Calculated properties

* P replacing one Si atom near the interface of the SiO2/Si(001) stack after H addition, 3.7 Å into the Si from interface 1: HSE06 hybrid DFT (remark: one site in one model; a metastable level; its depth differs with its charge; this method missed its lab check) defect level (+2/+1) above E_V of silicon 0.22 eV, defect level (+1/0) above E_V of silicon 0.19 eV